According to r²SCAN, A15 GaMo3 (at the r2SCAN equilibrium geometry) has a ρ₀λ product (constant mean free path approximation) of 13.3 ×10⁻¹⁶ Ω m².

According to PBEsol, Al2Zr3 [#136] (at the r2SCAN equilibrium geometry) has a resistivity–mean free path product for transport along a, constant-λ approximation of 26.7 ×10⁻¹⁶ Ω m², a product of bulk resistivity and electron mean free path for current along c, with constant mean free path of 10.2 ×10⁻¹⁶ Ω m² and a ρλ (constant λ, from direction-averaged σ) of 17.4 ×10⁻¹⁶ Ω m².

According to r²SCAN, SnAgLi2 [#216] (remark: not checked against measurements) has a ρ₀λ product (constant mean free path approximation) of 12.2 ×10⁻¹⁶ Ω m².

According to HSE06, NbRh [P4/mmm] (r2SCAN structure) (remark: the lattice has imaginary phonons at 295 K in one or more functionals) has a resistivity–mean free path product for transport along a, constant-λ approximation of 5.95 ×10⁻¹⁶ Ω m², a product of bulk resistivity and electron mean free path for current along c, with constant mean free path of 5.75 ×10⁻¹⁶ Ω m² and a ρλ (constant λ, from direction-averaged σ) of 5.88 ×10⁻¹⁶ Ω m².

At the HSE06 level, Rh7B3 [#186] (at the r2SCAN equilibrium geometry) shows a resistivity–mean free path product for transport along a, constant-λ approximation of 14.4 ×10⁻¹⁶ Ω m², a product of bulk resistivity and electron mean free path for current along c, with constant mean free path of 15.2 ×10⁻¹⁶ Ω m² and a ρλ (constant λ, from direction-averaged σ) of 14.6 ×10⁻¹⁶ Ω m².

At the r2SCAN + SOC level, Ag2Sc [#139] (at the r2SCAN equilibrium geometry) shows a resistivity–mean free path product for transport along a, constant-λ approximation of 16.0 ×10⁻¹⁶ Ω m², a product of bulk resistivity and electron mean free path for current along c, with constant mean free path of 17.5 ×10⁻¹⁶ Ω m² and a ρλ (constant λ, from direction-averaged σ) of 16.5 ×10⁻¹⁶ Ω m².

According to HSE06, MgCu2-type LaAl2 (at the r2SCAN equilibrium geometry) has a ρ₀λ product (constant mean free path approximation) of 16.0 ×10⁻¹⁶ Ω m².

According to LAK, Ru3LaSi2 [#191] (at the r2SCAN equilibrium geometry) has a resistivity–mean free path product for transport along a, constant-λ approximation of 61.8 ×10⁻¹⁶ Ω m², a product of bulk resistivity and electron mean free path for current along c, with constant mean free path of 20.2 ×10⁻¹⁶ Ω m² and a ρλ (constant λ, from direction-averaged σ) of 36.6 ×10⁻¹⁶ Ω m².

According to LAK, phi-In2Ag (at the r2SCAN equilibrium geometry) has a resistivity–mean free path product for transport along a, constant-λ approximation of 9.65 ×10⁻¹⁶ Ω m², a product of bulk resistivity and electron mean free path for current along c, with constant mean free path of 9.38 ×10⁻¹⁶ Ω m² and a ρλ (constant λ, from direction-averaged σ) of 9.56 ×10⁻¹⁶ Ω m².

At the PBEsol level, Ba3Ge5 [#63] (r2SCAN-optimized geometry with lattice parameters b < a < c) shows a resistivity–mean free path product for transport along a, constant-λ approximation of 40.2 ×10⁻¹⁶ Ω m², a resistivity–mean free path product for transport along b, constant-λ approximation of 38.0 ×10⁻¹⁶ Ω m², a product of bulk resistivity and electron mean free path for current along c, with constant mean free path of 32.1 ×10⁻¹⁶ Ω m² and a ρλ (constant λ, from direction-averaged σ) of 36.5 ×10⁻¹⁶ Ω m².

According to PBEsol, costibite CoSbS [#31] (r²SCAN geometry, a < b < c setting) (remark: it has a gap, or nearly one, in some functional, so may be no metal) has a resistivity–mean free path product for transport along a, constant-λ approximation of 73.0 ×10⁻¹⁶ Ω m², a resistivity–mean free path product for transport along b, constant-λ approximation of 129 ×10⁻¹⁶ Ω m², a product of bulk resistivity and electron mean free path for current along c, with constant mean free path of 85.2 ×10⁻¹⁶ Ω m² and a ρλ (constant λ, from direction-averaged σ) of 90.5 ×10⁻¹⁶ Ω m².

At the LAK level, YNiSn [Pnma] (r2SCAN structure, axes b < a < c) shows a resistivity–mean free path product for transport along a, constant-λ approximation of 21.9 ×10⁻¹⁶ Ω m², a resistivity–mean free path product for transport along b, constant-λ approximation of 11.9 ×10⁻¹⁶ Ω m², a product of bulk resistivity and electron mean free path for current along c, with constant mean free path of 24.8 ×10⁻¹⁶ Ω m² and a ρλ (constant λ, from direction-averaged σ) of 17.7 ×10⁻¹⁶ Ω m².

At the r2SCAN + SOC level, filled skutterudite Os4LaAs12 (at the r2SCAN equilibrium geometry) shows a ρ₀λ product (constant mean free path approximation) of 35.6 ×10⁻¹⁶ Ω m².

At the HSE06 level, MoP4 [#15] (r2SCAN-relaxed structure, a < c < b) (remark: its Fermi surface is small, so slight doping could change this greatly; this method found a gap on its coarse mesh, which may be false) shows a ρλ (constant λ, from direction-averaged σ) of 2950 ×10⁻¹⁶ Ω m².

At the PBEsol level, AuLi2Ge [#216] (at the r2SCAN equilibrium geometry) shows a ρ₀λ product (constant mean free path approximation) of 11.0 ×10⁻¹⁶ Ω m².

According to r2SCAN + SOC, AlB2-type TaB2 [P6/mmm] (remark: not checked against measurements; the phonons aren't converged) has a resistivity–mean free path product for transport along a, constant-λ approximation of 6.12 ×10⁻¹⁶ Ω m², a product of bulk resistivity and electron mean free path for current along c, with constant mean free path of 5.62 ×10⁻¹⁶ Ω m² and an orientation-averaged ρ₀λ figure of merit in the constant-mean-free-path approximation of 5.95 ×10⁻¹⁶ Ω m².

According to LAK, Sn2Cu5Te7 [#5] (r2SCAN-relaxed structure, b < c < a) (remark: without dispersion, so weakly bound layers or chains may lie too far apart) has a ρλ (constant λ, from direction-averaged σ) of 43.9 ×10⁻¹⁶ Ω m².

According to PBEsol, PdLi2Sb [#216] (at the r2SCAN equilibrium geometry) has a ρ₀λ product (constant mean free path approximation) of 11.7 ×10⁻¹⁶ Ω m².

At the r²SCAN level, BaGe3 [#194] (at the r2SCAN equilibrium geometry) shows a resistivity–mean free path product for transport along a, constant-λ approximation of 43.2 ×10⁻¹⁶ Ω m², a product of bulk resistivity and electron mean free path for current along c, with constant mean free path of 8.12 ×10⁻¹⁶ Ω m² and a ρλ (constant λ, from direction-averaged σ) of 17.7 ×10⁻¹⁶ Ω m².

At the r²SCAN level, Pt2LaGe2 [#129] (at the r2SCAN equilibrium geometry) shows a resistivity–mean free path product for transport along a, constant-λ approximation of 10.1 ×10⁻¹⁶ Ω m², a product of bulk resistivity and electron mean free path for current along c, with constant mean free path of 53.2 ×10⁻¹⁶ Ω m² and a ρλ (constant λ, from direction-averaged σ) of 13.8 ×10⁻¹⁶ Ω m².

At the HSE06 level, Tl2PdSr [#63] (r2SCAN-relaxed structure, a < c < b) shows a resistivity–mean free path product for transport along a, constant-λ approximation of 13.5 ×10⁻¹⁶ Ω m², a resistivity–mean free path product for transport along b, constant-λ approximation of 18.5 ×10⁻¹⁶ Ω m², a product of bulk resistivity and electron mean free path for current along c, with constant mean free path of 16.8 ×10⁻¹⁶ Ω m² and a ρλ (constant λ, from direction-averaged σ) of 16.0 ×10⁻¹⁶ Ω m².

According to r²SCAN, InRhCa [#62] (r2SCAN-optimized geometry with lattice parameters b < a < c) has a resistivity–mean free path product for transport along a, constant-λ approximation of 17.4 ×10⁻¹⁶ Ω m², a resistivity–mean free path product for transport along b, constant-λ approximation of 12.7 ×10⁻¹⁶ Ω m², a product of bulk resistivity and electron mean free path for current along c, with constant mean free path of 16.1 ×10⁻¹⁶ Ω m² and a ρλ (constant λ, from direction-averaged σ) of 15.2 ×10⁻¹⁶ Ω m².

At the LAK level, In3MgSr [#119] (at the r2SCAN equilibrium geometry) shows a resistivity–mean free path product for transport along a, constant-λ approximation of 20.5 ×10⁻¹⁶ Ω m², a product of bulk resistivity and electron mean free path for current along c, with constant mean free path of 51.0 ×10⁻¹⁶ Ω m² and a ρλ (constant λ, from direction-averaged σ) of 25.6 ×10⁻¹⁶ Ω m².

At the r2SCAN + SOC level, In2AuNa [#63] (r2SCAN-relaxed structure, a < c < b) shows a resistivity–mean free path product for transport along a, constant-λ approximation of 16.2 ×10⁻¹⁶ Ω m², a resistivity–mean free path product for transport along b, constant-λ approximation of 29.8 ×10⁻¹⁶ Ω m², a product of bulk resistivity and electron mean free path for current along c, with constant mean free path of 17.1 ×10⁻¹⁶ Ω m² and a ρλ (constant λ, from direction-averaged σ) of 19.5 ×10⁻¹⁶ Ω m².